DFT results

Crystal & Space group & System & Functional & Result \\
\hline
Mg₃S₂Se₄Sn₃ & P3̄m1, trigonal & - & r2SCAN+rVV10 & density of states within about 0.4 eV of the Fermi level 0.100 states/eV per atom \\
AlSe & Immm, orthorhombic & - & hybrid DFT (HSE06) & density of states within about 0.4 eV of the Fermi level 0.357 states/eV per atom \\
Al₆CoIr₂Ti₃ & Cmmm, orthorhombic & at 20 GPa & OFR2 & density of states within about 0.4 eV of the Fermi level 0.579 states/eV per atom \\
NW₂ & Pmmn, orthorhombic & - & DFT (r2SCAN) & density of states within about 0.4 eV of the Fermi level 0.341 states/eV per atom; highest zone-centre vibration of the computed cell 575.9 cm⁻¹ \\